According to DFT-r2SCAN, Al5 Co1 Ir4 [P4/mmm, No. 123] (biaxially strained by -1.2% in the (001) plane) has a strain normal to the (001) plane of 1.613 %.

At the DFT-HSE06 level, K2BaIrO4 [I-4m2] (-2% biaxial strain in the (001) plane) shows a strain normal to the (001) plane of 1.273 %.

According to DFT-r2SCAN, BaZnSb2 [P4/nmm] (+2.4% biaxial strain in the (001) plane) has a strain normal to the (001) plane of -2.080 %.

At the DFT-PBEsol level, SmAg2Ge2 [I4/mmm] (+2% biaxial strain in the (001) plane) shows a strain normal to the (001) plane of -1.807 %.

At the DFT-r2SCAN level, D022 NbPd3 (biaxially strained by -1.2% in the (001) plane) shows a strain normal to the (001) plane of 1.311 %.

According to DFT-r2SCAN, As2 La2 Ni2 Si1 Sn1 [P4mm, No. 99] (biaxially strained by -0.5% in the (001) plane) has a strain normal to the (001) plane of 0.423 %.

At the DFT-r2SCAN level, V3Ta5 [P4/mmm] (-1% biaxial strain in the (001) plane) shows a strain normal to the (001) plane of 1.126 %.

At the DFT-r2SCAN level, Mo2Ni [I4/mcm] (+1.6% biaxial strain in the (001) plane) shows a strain normal to the (001) plane of -1.518 %.